Computed values

a-InGaZnO4 obtained at a quenching rate of 270 K ps⁻¹, Zn atom (bonded to 4 O; 3.89 Å from the defect) at an O vacancy holding one H (charge -1; as H on metal; the missing O was bonded to 2 In, 1 Ga and 1 Zn; nearest metals Ga at 1.8 Å, Zn at 1.9 Å, In at 2.3 Å, In at 3.5 Å and In at 3.6 Å) by HSE06 on r2SCAN geometries (remark: such values missed their lab check; a learned potential made the glass; metals trap two of the electrons, and in HSE06 such forms are almost never as stable as charge +1; includes a lasting rearrangement of the glass) → quadrupole coupling C_Q of ⁶⁷Zn 20.7 MHz
non-crystalline SiO2 with 4.1 surface OH groups per square nanometer, reaction [C2F3O2]* + Ru(EtCp)2 → EtCp* + [C2F3O2]Ru(EtCp) (Ru(EtCp)2 = bis(ethylcyclopentadienyl)ruthenium) at a full inhibitor layer of CF3COOH (bound by CF3COOH + OH* → C2O2F3* + H2O; 3.4 per nm²), 1.45 nm² cell by ωB97M-V//r2SCAN+rVV10 (remark: not checked against measurements; crowded by its periodic images; from a constrained structure, not a true saddle; one patch of a glass that a learned potential made; the slab has a lower form) → activation barrier (from the adsorbed state) 3.52 eV
Th solute at the Ir(111)∥bcc-Ta(110) CSL interface, one solute atom per 0.77 nm², matched at 6:5 surface cells, rotated by 19.5°, Ta strained by 0.8% and -1.3% by RPBE (remark: the same calculation in r2SCAN missed its lab check; an idealized interface, with no sites tried inside the Ta; the conductor would break within itself first) → Rice-Wang change in the work of separation per solute atom (negative if embrittling) (solute on the Ir fracture surface) -3.20 eV
germanium in Fd-3m, Sn substituting for Ge at the 90° Shockley partial, Burgers vector 1/6⟨112⟩, line along ⟨110⟩, glide plane (111), core structure: glide set, with the double-period reconstruction, one defect per 16.1 Å of line by r²SCAN → distance from Sn to its nearest atom (at the core, charge 0) 2.62 Å, Löwdin charge of Sn (at the core, charge 0) 0.25 e, distance of its best site from the core's centre (charge 0) 4.2 Å, excess Voronoi volume of its best site in the clean core (charge 0) 7.2 %
gas-phase dissociative electron attachment e⁻ + Mo(SiMe3)F5 → MoF5⁻ + SiMe3 by PBE0-D3(BJ)//ωB97X-D3(BJ) (remark: not checked against measurements; the neutral has a lower form) → thermochemical threshold energy at 0 K -1.76 eV
gas-phase reaction W(NtBu)2(OiPr)2 → W(NtBu)2(OiPr) + OiPr by PBE0-D3(BJ) (remark: not checked against measurements) → bond dissociation enthalpy at 298 K 419.6 kJ/mol, reaction entropy at 298 K and 1 bar 216 J/(mol K)
reaction Rh(C2H4)2(Cp)* → Rh(C2H4)2* + (Cp)* on Si-terminated MnP-type RhSi(011) (axes b < a < c) by RPBE//rev-vdW-DF2 (remark: DFT didn't follow the whole path; the saddle is mainly another motion than the bond's breaking; the reactant is unbound in this method, so this means little) → activation barrier from the adsorbed reactant 0.79 eV
aqueous oxidation of the Si-H bond of Si(SiH3)(CH3)(OH)-H (a cluster model of silicon with carbon) by H2O2, 3 further explicit waters, etchant at 1 mol/L, multistep oxidation by DLPNO-CCSD(T)/CBS//B3LYP-D4 plus ωB97M-V/SMD solvation (remark: this method missed its lab check; in ωB97M-V/SMD it lies below a neighboring minimum, so is no barrier from that side) → Gibbs energy of the first transition state relative to the separated reactants (Si-O forms and 2 H transfers, 25 °C) 106.0 kJ/mol
amorphous Ga-Zn mixed oxide with a molar Ga-to-Zn ratio of 1:5, Zn atom (neighbours O at 1.88 and 1.92 Å; nearest metal Zn at 2.70 Å; 1.5 Å from the defect) with the most spin in its sphere at an O vacancy (charge +1; the missing O was bonded to 1 Ga and 2 Zn; nearest metals Zn at 1.5 Å, Zn at 1.8 Å, Ga at 2.9 Å, Zn at 3.0 Å and Zn at 3.5 Å) by r²SCAN (remark: not checked against measurements; a learned potential made the glass; it may ionize in a larger cell; the isotropic part lacks core polarization; this form is never the stable one in HSE06) → isotropic ⁶⁷Zn hyperfine coupling 476 MHz, principal ⁶⁷Zn hyperfine value (smallest in size) 466 MHz, principal ⁶⁷Zn hyperfine value (middle in size) 469 MHz, principal ⁶⁷Zn hyperfine value (largest in size) 494 MHz
RuAl in Pm-3m, (3 2 -1) surface, unreconstructed, vicinal to (110) by r2SCAN+rVV10 on rescaled PBEsol geometries (remark: not checked against measurements; run without spin, though a magnetic state lies lower) → surface energy 2.97 J/m2
gas-phase electron-impact dissociative ionization e + PH2Cl → PH2⁺ + Cl + 2e by r2SCAN-D4//ωB97X-D3(BJ) (remark: not checked against measurements) → thermochemical threshold energy at 0 K 13.41 eV
ferroelectric lithium metatantalate, molybdenum-on-lithium substitution by r²SCAN → distance from the Mo atom to its nearest neighbour, O (charge +2) 2.10 Å, displacement of the Mo atom from the lattice site (charge +2) 0.18 Å, distance from the Mo atom to its nearest neighbour, O (charge +1) 2.13 Å, displacement of the Mo atom from the lattice site (charge +1) 0.37 Å, distance from the Mo atom to its nearest neighbour, O (charge -1) 2.18 Å, displacement of the Mo atom from the lattice site (charge -1) 0.46 Å
clean Mo(110), reaction Mo(C6H6)2 → C12H11Mo* + H* (by C-H scission) at a full inhibitor layer of butanethiol (bound by BuSH → C4H9S* + ½ H2; 5.9 per nm²), less one molecule per cell,, 1.54 nm² cell by optB88-vdW//r2SCAN+rVV10 (remark: not checked against measurements; a spectator ligand has slipped on or left its metal) → activation barrier (from the adsorbed state) 3.38 eV
aluminum-doped HfO2/SiO2 on (001) silicon, O atom (bonded to 2 Si at 1.59 to 1.66 Å with an angle of 150°; 3.3 Å from the defect's centre; 1.0 Å into the amorphous SiO2 from the Si/SiO2 interface at the channel's upper face) at a Si dangling bond (backed by three Si) (charge -1; 0.3 Å into the Si from the Si/SiO2 interface at the channel's upper face) in a stack by r2SCAN ΔSCF on HSE06 geometries (remark: atoms' shifts narrowly missed their lab check; one small model of the interface) → core-level O 1s binding-energy shift (relative to the mean line inside the amorphous SiO2 on the channel's upper face without the defect) -1.19 eV
dissociation of adsorbed SiHF into SiF* and H* on Si-terminated NbSi2(10-12) by harmonic transition-state theory on rev-vdW-DF2 (remark: this method missed its lab check on barriers) → log10 of the backward rate constant in s⁻¹ (300 °C, per site at unit coverages) 9.2
β-gallia in C2/m, magnesium-on-gallium substitution, octahedral Ga site, charge -1, no free-carrier scattering, averaged over directions by PBEsol (partly with r2SCAN force constants) + T-matrix and Boltzmann transport (remark: the same calculation in r2SCAN missed its lab check on dopants that give free carriers; the defect's scattering is probably a little low) → threshold defect concentration (lowering the lattice thermal conductivity at 300 K by 10%) 2.7e+20 cm⁻³